Calculated properties

We ran optB88-vdW//rev-vdW-DF2 on MoO₂Cl on the (110) surface of molybdenum (remark: the same calculation in rev-vdW-DF2 missed its lab check; some starts fell apart, so it may be short-lived) and found that its surface binding energy of the adsorbate, Eb (negative if bound) is -5.48 eV and its E_f (vs. Mo(s), HCl(g), H₂O(g), H₂(g)) is -4.02 eV. We ran rev-vdW-DF2//r²SCAN+rVV10 on adsorbed TiBr₄ on a fluorinated α-Al₂O₃ (0001) surface carrying 15.3 bridging F atoms per nm² (coverage 0.73 per nm², intact) (remark: not checked against measurements) and found that its adsorption energy, negative when adsorption is favourable is -0.33 eV. We ran rev-vdW-DF2//r²SCAN+rVV10 on BH₃ adsorbed on the α-cristobalite SiO₂ (101) surface (4.9 single silanols nm⁻²) (coverage 0.61 per nm², intact) (remark: the same calculation in r2SCAN+rVV10 missed its lab check; counts from the monomer, though the vapour can be largely dimers) and found that its adsorption energy, negative when adsorption is favourable is -0.88 eV. When SiCl₄/Ru(0001), clean surface (coverage 0.99 per nm², intact) is calculated with vdW-DF2 (remark: the same calculation in r2SCAN+rVV10 missed its lab check; at best metastable, as a reacted form is lower in r2SCAN+rVV10), the adsorption energy, negative when adsorption is favourable is -0.40 eV.